Task: estimate the r²SCAN+rVV10 on r²SCAN geometries result for one impact of a neutral 25 eV C atom on clean β-Si₃N₄ (0001) surface after reconstruction (incident along the normal, on a line that passes 1.78 Å from N 0.8 Å below the top and 0.46 Å from Si 1.9 Å below the top, slab at 0 K, at the moment of the greatest force on the projectile) (remark: not checked against measurements; one trajectory, not a mean).
Answer: E_pot relative to the resting slab plus the isolated projectile 16.25 eV

Task: estimate the rev-vdW-DF2 result for Ir(Me-amd)(CO)2 adsorbed on Ir(111) precovered with 6.2 CH3 per nm² (1.61 nm² cell, Me-amd: N,N'-dimethylacetamidinate).
Answer: shortest bond between an Ir atom of the adsorbate and an Ir atom of the surface 2.60 Å, minimum adsorbate–surface C–Ir distance 1.95 Å, longest Ir-N bond length in the adsorbate 2.18 Å, longest C-N bond length in the adsorbate 1.45 Å, internal C-C bond length of the adsorbate 1.49 Å and longest Ir-C bond length in the adsorbate 2.08 Å

Q: What does DD-RSH-CAM give for Co at the B position in Al₇BN₈ [Cm] (an ordered alloy) (remark: this method missed its lab check on levels)?
A: The zero-phonon line for electron capture in charge state 0 is 3.95 eV, the relaxation energy for electron capture in charge state 0 is 0.81 eV, the mean phonon energy ħω for electron capture at q = 0 is 89 meV, the Huang–Rhys factor S (lower bound, electron capture, q = 0) is 9.1, the classical activation energy for non-radiative electron capture by a centre of charge 0 is 3.06 eV and the peak photon energy emitted if electron capture by the 0 charge state is radiative is 3.14 eV.

Task: estimate the DFT (PBEsol) result for the band of the symmetric C-H stretch of CH2 bonded to two C (mixed with the C-H stretch of CH2 bonded to two C; one mode per cell) at the reacting site after the step O-H* + Ir(MeCp)(chd) → O-Ir(chd)* + MeCpH (chd = 1,3-cyclohexadiene) on α-cristobalite SiO2(101) with 4.9 single silanols per nm² (1.6 nm² cell) (remark: such values missed their lab check in r2SCAN+rVV10; the product may have lower forms).
Answer: harmonic frequency 2935 cm^-1

Q: What does r²SCAN+rVV10 with HSE06 band edges give for Er at the Pb position in rock salt lead sulphide (in the growth that favours it most, with chemical potentials relative to the elements of -3.95 eV for Er and 0 eV for Pb) (remark: the guest's 4f shell is frozen; not checked against measurements)?
A: The charge-state +1 formation energy (EF at the VB maximum) is -0.60 eV and the defect formation energy with EF halfway between the VBM and CBM is -0.20 eV.

Q: What does r²SCAN+rVV10 give for Re_2 cluster on Si(100)-(2×1) with H on both dimer atoms, one apiece (lowest form found, including any reaction with the surface) (remark: this method missed its lab check; it reacts with the surface, and a lower structure may well be missing)?
A: The E/atom above the bulk metal is 2.60 eV and the average binding energy per atom of the supported cluster, free-atom reference (positive = bound) is 5.36 eV.

Task: estimate the LAK on r²SCAN geometries result for an In atom (neighbours O at 2.02, 2.05, 2.06 and 2.10 Å; nearest metal In at 3.20 Å; 2.22 Å from the defect) at an O vacancy (charge +2; the missing O was bonded to 3 In; nearest metals In at 2.2 Å, In at 2.4 Å, In at 2.6 Å, In at 3.0 Å and In at 3.4 Å) in In₂O₃ in the amorphous state (remark: such values missed their lab check, which had only other elements; a learned potential made the glass).
Answer: ¹¹⁵In NMR quadrupolar coupling parameter C_Q -202 MHz and ηQ 0.78

Q: What does r²SCAN with semicore states give for an O atom (bonded to 1 In and 2 Ga at 1.83 to 2.10 Å) in a-InGaZnO (In:Ga:Zn = 1:3:6) (defect-free, quenched sample 5) (remark: such values missed their lab check; a learned potential made the glass)?
A: The oxygen-17 quadrupolar coupling C_Q is 5.11 MHz.

Q: What does LAK on r²SCAN geometries give for F-43m AlSb with [Si_Sb] = 1.1×10²¹ cm⁻³ (6.25% of Sb sites) (periodic array of neutral dopants, at the undoped r2SCAN+rVV10 lattice, no spin-orbit coupling) (remark: not checked against measurements)?
A: The hole Fermi energy (Ev − EF) with the acceptors replaced by host atoms and their holes compensated by jellium is 0.280 eV.

Q: What does ωB97M-V/C-PCM//B3LYP-D4 with no outer waters and a literature proton hydration energy give for the acid dissociation [Mn(C₃H₂O₄)(H₂O)₄] ⇌ [Mn(C₃H₂O₄)(OH)(H₂O)₃]⁻ + H⁺ in water (ligand, in any protonation state: malonate) (remark: the same calculation in ωB97M-V/SMD missed its lab check)?
A: The pKa (25 °C) is 13.9.

Task: estimate the DD-PBE0 on HSE06 geometries result for La at the Zr position next to Ge at the Zr position in monoclinic zirconium oxide [P2₁/c] (charge 0, spin 1/2, about C1 symmetry, nucleus: Ge with 6 O at 1.87 to 2.03 Å, part of the defect, 2.92 Å from the atom with the most spin) (remark: a lower, rearranged state exists; the isotropic part lacks core polarization).
Answer: isotropic hyperfine coupling A_iso of the ⁷³Ge nucleus 4.86 MHz and uniaxial part (A∥ − A_iso)/2 of the Ge-73 hyperfine tensor 0.16 MHz

Task: estimate the rev-vdW-DF2 result for a bilayer of ZrSSe (Se-Zr-S from the bottom) on ZrSe2 sliding from AbC AcB to AbC BaC stacking (sites lettered from the bottom, anions in capitals, strained to a common lattice) (remark: not checked against measurements; sensitive to the choice of valence shells).
Answer: work of separation of the AbC AcB stacked bilayer 19.11 meV/Å², barrier height for sliding out of AbC AcB stacking 14.77 meV per unit cell, sliding barrier per unit area out of AbC AcB stacking 1.219 meV/Å², barrier height for sliding out of AbC BaC stacking 12.37 meV per unit cell and interlayer shear strength τs out of AbC AcB stacking 276 MPa

Task: estimate the HSE06 ΔSCF on r²SCAN+rVV10 geometries result for a surface Hf atom (bonded to 4 O, and to 2 O of the adsorbate; 0.8 Å below the adsorbate-free surface's top heavy atom) beside intact adsorbed Mo(CO)6 on HfO₂(001) (monoclinic, clean surface) (coverage 0.95 per nm²) (remark: its lab check passed, but had no case like this; the surface is metastable, as it has a lower form; its calibration, in a metal, may not carry over; a bond of the surface opens; less sure, as electrons probably drifted into a level that the hole pulls down; less sure for a transition metal in a compound).
Answer: BE(Hf 4f7/2) relative to E_vac of the surface prior to adsorption (single-line experimental calibration) 22.30 eV

Task: estimate the ωB97M-V with measured sublimation enthalpies result for the reaction Rh(acac)(cod)(g) + 19 H2O(g) → Rh(s) + 8 CO2(g) + 5 CO(g) + 57/2 H2(g) (acac: acetylacetonate, cod: 1,5-cyclooctadiene) (remark: this method missed its lab check).
Answer: ΔHr at 298 K 12.54 eV

Task: estimate the DFT (r2SCAN) result for amorphous TaB₂ with one added Re atom (relaxed from the largest voids, mean over sites) (remark: this method missed its lab check; a learned potential made the glass; the glass settled further at some sites; other atoms move most in some hops; single hops understate the barrier to diffusion).
Answer: migration barrier of the lowest-energy single hop, relative to its starting site 2.73 eV and E_sol at the TS of the minimum-barrier hop (vs. bulk Re) 2.98 eV

Q: What does DFT (r2SCAN) give for zirconium diboride (101̄0) [P6/mmm] (AlB2-type structure, 16.5 Å slab, relaxed in the 1×1 cell, cut between atomic planes 0.91 Å apart, with B outermost on one side and Zr on the other) (remark: r2SCAN probably overstates the clean faces' magnetism)?
A: The workfunction (on the side cut with B outermost) is 4.84 eV and the workfunction (on the side cut with Zr outermost) is 3.88 eV.